Computed values

According to DFT-PBEsol, ordered Mg0.25Zn0.75Se [No. 115] (constrained to the CdZn3Se4 lattice) has a c33 of 75.93 GPa, a c44 of 31.50 GPa, a Hill-averaged Poisson ratio of 0.310, a longitudinal acoustic velocity (polycrystalline average) of 4.312 km/s, a polycrystalline shear wave velocity of 2.260 km/s and a Debye temperature from elastic constants of 261.8 K. At the DFT-PBEsol level, ordered Cd0.75Zn0.25S0.75Se0.25 [No. 123] shows a c33 of 145.2 GPa, a c44 of 34.84 GPa, a Hill-averaged Poisson ratio of 0.306, a longitudinal acoustic velocity (polycrystalline average) of 4.660 km/s, a polycrystalline shear wave velocity of 2.465 km/s and a Debye temperature from elastic constants of 304.5 K. According to BEEF-vdW, MgLiP [P4/nmm] has a c33 of 119.7 GPa, a c44 of 57.44 GPa, a Hill-averaged Poisson ratio of 0.187, a longitudinal acoustic velocity (polycrystalline average) of 7.524 km/s, a polycrystalline shear wave velocity of 4.669 km/s and a Debye temperature from elastic constants of 609.5 K. At the DFT-PBEsol level, Au4In [I4/m] shows a c33 of 166.8 GPa, a c44 of 37.59 GPa, a Hill-averaged Poisson ratio of 0.429, a longitudinal acoustic velocity (polycrystalline average) of 3.228 km/s, a polycrystalline shear wave velocity of 1.141 km/s and a Debye temperature from elastic constants of 148.1 K. According to DFT-PBEsol, Cd2SrP2 [No. 164] has a c33 of 96.73 GPa, a c44 of 33.00 GPa, a Hill-averaged Poisson ratio of 0.247, a longitudinal acoustic velocity (polycrystalline average) of 4.528 km/s, a polycrystalline shear wave velocity of 2.624 km/s and a Debye temperature from elastic constants of 304.1 K. At the DFT (r2SCAN) level, CdLaPS [No. 166] shows a c33 of 91.54 GPa, a c44 of 31.18 GPa, a Hill-averaged Poisson ratio of 0.317, a longitudinal acoustic velocity (polycrystalline average) of 4.361 km/s, a polycrystalline shear wave velocity of 2.258 km/s and a Debye temperature from elastic constants of 257.2 K. At the DFT-PBEsol level, Co3WSi5 [No. 119] shows a c33 of 299.9 GPa, a c44 of 96.37 GPa, a Hill-averaged Poisson ratio of 0.310, a longitudinal acoustic velocity (polycrystalline average) of 6.782 km/s, a polycrystalline shear wave velocity of 3.558 km/s and a Debye temperature from elastic constants of 502.7 K. At the DFT-PBEsol level, WB2 [No. 166] shows a c33 of 941.7 GPa, a c44 of 299.8 GPa, a Hill-averaged Poisson ratio of 0.188, a longitudinal acoustic velocity (polycrystalline average) of 7.427 km/s, a polycrystalline shear wave velocity of 4.603 km/s and a Debye temperature from elastic constants of 714.9 K. According to DFT (r2SCAN), Cu5Ru3Nb8 [No. 99] has a c33 of 254.3 GPa, a c44 of 82.29 GPa, a Hill-averaged Poisson ratio of 0.372, a longitudinal acoustic velocity (polycrystalline average) of 5.455 km/s, a polycrystalline shear wave velocity of 2.462 km/s and a Debye temperature from elastic constants of 332.3 K. At the DFT-PBEsol level, AuMn3Ta2 [No. 194] shows a c33 of 415.7 GPa, a c44 of 94.93 GPa, a Hill-averaged Poisson ratio of 0.317, a longitudinal acoustic velocity (polycrystalline average) of 5.285 km/s, a polycrystalline shear wave velocity of 2.733 km/s and a Debye temperature from elastic constants of 380.6 K. At the DFT-PBEsol level, Ga2CdO4 [No. 111] shows a c33 of 151.3 GPa, a c44 of 31.07 GPa and a Hill-averaged Poisson ratio of 0.361. According to DFT-PBEsol, La3YO6 [No. 148] has a c33 of 114.2 GPa, a c44 of 45.33 GPa, a Hill-averaged Poisson ratio of 0.279, a longitudinal acoustic velocity (polycrystalline average) of 5.356 km/s, a polycrystalline shear wave velocity of 2.966 km/s and a Debye temperature from elastic constants of 380.4 K. According to DFT-PBEsol, IrBa6O [No. 162] has a c33 of 45.55 GPa, a c44 of 2.90 GPa, a Hill-averaged Poisson ratio of 0.313, a longitudinal acoustic velocity (polycrystalline average) of 2.021 km/s, a polycrystalline shear wave velocity of 1.054 km/s and a Debye temperature from elastic constants of 99.11 K. According to hybrid DFT (HSE06), Zr2Te [No. 194] has a c33 of 227.9 GPa, a c44 of 79.03 GPa, a Hill-averaged Poisson ratio of 0.256, a longitudinal acoustic velocity (polycrystalline average) of 5.047 km/s, a polycrystalline shear wave velocity of 2.892 km/s and a Debye temperature from elastic constants of 331.1 K. At the DFT-PBEsol level, Cd2Pd5Mg [No. 139] shows a c33 of 160.4 GPa, a c44 of 91.65 GPa, a Hill-averaged Poisson ratio of 0.357, a longitudinal acoustic velocity (polycrystalline average) of 4.461 km/s, a polycrystalline shear wave velocity of 2.106 km/s and a Debye temperature from elastic constants of 281.7 K. According to DFT (r2SCAN), CaBaAsBr [No. 166] has a c33 of 29.15 GPa, a c44 of 22.62 GPa, a Hill-averaged Poisson ratio of 0.300, a longitudinal acoustic velocity (polycrystalline average) of 3.483 km/s, a polycrystalline shear wave velocity of 1.861 km/s and a Debye temperature from elastic constants of 189.1 K.